Calculated properties

Calculations on CaGe4LaPd4 [C2/m, monoclinic] (uniaxially strained by +3% along [010]) with GGA-PBEsol yield an a of 10.79 angstrom, a unit-cell edge length b of 4.466 angstrom, a lattice parameter c of 8.615 angstrom, a ρ of 7.813 g cm⁻³, a nearest-neighbor distance averaged over all atoms of 2.616 angstrom and a shortest Ge–neighbor distance in the first coordination shell of 2.447 angstrom. Calculations on GeO4Ti [P312, trigonal] with r²SCAN yield an a of 5.574 angstrom, a lattice parameter c of 9.420 angstrom, a ρ of 2.418 g cm⁻³, a nearest-neighbor distance averaged over all atoms of 1.752 angstrom, a shortest Ge–neighbor distance in the first coordination shell of 1.721 angstrom and a distance from Ge to its farthest first-shell neighbor of 1.740 angstrom. With GGA-PBE, we obtain for AlIn5N6 [R3, rhombohedral] (-2.4% biaxial strain parallel to (0001)) an a of 5.920 angstrom, a lattice parameter c of 17.25 angstrom, a ρ of 6.519 g cm⁻³, a nearest-neighbor distance averaged over all atoms of 2.041 angstrom, a shortest N–neighbor distance in the first coordination shell of 1.912 angstrom and a distance from N to its farthest first-shell neighbor of 2.162 angstrom. Calculations on C4Ta2TiV [P2/m, monoclinic] with GGA-PBEsol yield an a of 5.290 angstrom, a unit-cell edge length b of 3.075 angstrom, a lattice parameter c of 5.333 angstrom, a ρ of 10.34 g cm⁻³, a nearest-neighbor distance averaged over all atoms of 2.154 angstrom and an interaxial angle β in the conventional cell of 109.6 °.